* amorphous InGaZnO4 of low density (5.24 g/cm³), O atom (bonded to 1 In, 1 Ga and 2 Zn; to 2 In and 2 Zn without the defect; 2.26 Å from the defect) at an O vacancy (charge +2; the missing O was bonded to 2 Ga and 1 Zn; nearest metals Zn at 2.3 Å, Ga at 2.5 Å, Ga at 2.7 Å, In at 3.3 Å and Ga at 3.8 Å): LAK on r²SCAN geometries (remark: such values missed their lab check; a learned potential made the glass; includes a lasting rearrangement of the glass) NQCC C_Q for ¹⁷O 2.02 MHz